crystal  symmetry  case  theory  result
K3LiGe4  Pnma  -  r2SCAN  crystallographic density D_x 2.95 g/cm3; signed distance to the hull of all other phases (positive above) -3 meV/atom; cohesive energy 2.78 eV per atom
CaCuGe₃ (calcium copper germanide)  Cmmm  -  r2SCAN  formation energy per atom -0.3 eV per atom
LiNbO3-type PbNiO₃  -  -  r²SCAN+U  crystallographic density D_x 8.81 g/cm3; signed distance to the hull of all other phases (positive above) -19 meV/atom
InMoO₃ (indium molybdenum oxide)  P1̄  -  r²SCAN+U  formation energy per atom -1.8 eV per atom
(102)-oriented ordered Hg₀.₇₅Zn₀.₂₅Te surface  I4̄2m  -  r²SCAN+rVV10  surface formation energy 0.3 J/m^2
InZr2SiN5  C2/c  -  r2SCAN  magnetic moment per atom 0.0 Bohr magnetons per atom
Sr₃V₂MoGe₃ (strontium vanadium molybdenum germanide)  Pmma  -  r2SCAN  formation energy per atom -0.5 eV per atom
LiBe₃ZnAs₃ (lithium beryllium zinc arsenide)  R3m  spin-restricted  r2SCAN  volume 16 Å³ per atom
Lu₄O₅ (lutetium oxide)  C2  -  r2SCAN  crystallographic density D_x 9.27 g/cm3; signed distance to the hull of all other phases (positive above) 62 meV/atom; cohesive energy 7.01 eV per atom
Bi₂CoTe₅ (bismuth cobalt telluride)  P3̄  -  r²SCAN+rVV10  crystallographic density D_x 7.34 g/cm3; signed distance to the hull of all other phases (positive above) 52 meV/atom; cohesive energy 3.01 eV per atom; density of states at the Fermi level 0.23 per eV per atom
SrCoMoN₃ (strontium cobalt molybdenum nitride)  P1̄  -  r2SCAN  crystallographic density D_x 5.25 g/cm3; signed distance to the hull of all other phases (positive above) 86 meV/atom; cohesive energy 5.00 eV per atom
Hf₂Si (hafnium silicide)  Fddd  (131)-oriented surface  r2SCAN  work function Φ 4.3 eV
Sr8Ti7VN16  P4mm  -  r2SCAN  formation energy per atom -1.6 eV per atom
HfWO₄ (hafnium tungsten oxide)  P2₁/c  -  r2SCAN  elastic shear modulus 106 GPa; E-modulus 275 GPa
(011̄3)-oriented intermetallic Co₂Rh₃ surface  P3̄m1  -  r2SCAN  surface formation energy 2.2 J/m^2
intermetallic NbCu₂  P6/mmm  -  r2SCAN  bulk elastic modulus 182 GPa
Nb₁₁O₁₃ (niobium oxide)  P4/mmm  -  r2SCAN  magnetic moment per atom 0.0 Bohr magnetons per atom
Ca₂CuTeO₆  P2₁/c  -  HSE06  calculated band-gap energy 3.1 eV
BiGaO₂(CO₃)  Pnma  -  r²SCAN+rVV10  formation energy per atom -1.6 eV per atom
intermetallic LaMgCo₂  Pmma  double counting: fixed, bands: pbesol, kelvin: 600  PBEsol+DMFT at 600 K with a fixed double counting, paramagnetic  DMFT bandgap E_g in the PM phase 0.0 eV; DMFT mass enhancement 1/Z 2.20; Sommerfeld constant per formula unit calculated within DMFT 62.8 mJ/(mol K²); maximum single-axis long-lived local moment of the paramagnetic phase from DMFT 0.83 μB; highest DMFT-calculated instantaneous local moment along the quantization axis 1.60 μB
MnAuSi₂ (manganese gold silicide)  P4/mmm  -  r2SCAN  volume 14 Å³ per atom
Mg₅N₂Te₂  P4/mmm  -  r²SCAN+rVV10  volume 18 Å³ per atom
Nb3Mn3GeSiB  P-6  -  PBEsol  magnetic moment per atom 0.0 Bohr magnetons per atom
Cu₂HgO₃ (copper mercury oxide)  C2/c  -  HSE06  calculated band-gap energy 2.6 eV
GeSi₂N₄  P3̄m1  -  r2SCAN  volume 10 Å³ per atom
SrCaThPo₄  P2/m  -  r2SCAN  crystallographic density D_x 6.75 g/cm3; signed distance to the hull of all other phases (positive above) 8 meV/atom; cohesive energy 4.07 eV per atom
Sr₆(O₂)₇  C2/m  -  r²SCAN+rVV10  volume 14 Å³ per atom
LaBi3O6  P6/mmm  -  r²SCAN+rVV10  formation energy per atom -1.9 eV per atom
ZnMnCrTe₃ (zinc manganese chromium telluride)  P3m1  -  r²SCAN+rVV10  formation energy per atom -0.5 eV per atom
LuMn₄Si₂ (lutetium manganese silicide)  P4₂/mnm  (221)-oriented surface  r2SCAN  surface formation energy 1.7 J/m^2
(010)-oriented TmB₁₈C₃ surface  Imm2  -  r2SCAN  work function Φ 3.8 eV
Ti₂GaN (titanium gallium nitride)  P6₃/mmc  -  r²SCAN+DMFT at 600 K with a fixed double counting, paramagnetic  DMFT bandgap E_g in the PM phase 0.0 eV; DMFT mass enhancement 1/Z 1.16; Sommerfeld constant per formula unit calculated within DMFT 4.7 mJ/(mol K²); DMFT instantaneous local magnetic moment 1.53 μB; long-lived local magnetic moment (DMFT) 0.07 μB